* Sr2RhAuN (P4/mmm): PET-OMat-S (machine-learned potential) bulk elastic modulus 66 GPa
* CsMgBiBr6 (No. 149): SOGGA bulk elastic modulus 13 GPa
* Cu2SnS3 (Cmc21): GGA-PBEsol bulk elastic modulus 78 GPa
* Fe2CoSn (No. 216): GGA-PBEsol bulk elastic modulus 186 GPa
* ScTlGeBr6 (No. 149): GGA-PBEsol bulk elastic modulus 17 GPa
* Mg6ZrS8 (No. 225): PET-OMAD-S+D3(BJ) (machine-learned potential) bulk elastic modulus 78 GPa
* ScAlO3 (Pmc21): PET-OMat-S (machine-learned potential) bulk elastic modulus 187 GPa; vs measured: ScAlO3 (orthorhombic perovskite, Pnma): bulk modulus = 218 GPa (298 K)
* YAgSn (No. 187): PET-OMAD-S (machine-learned potential) bulk elastic modulus 72 GPa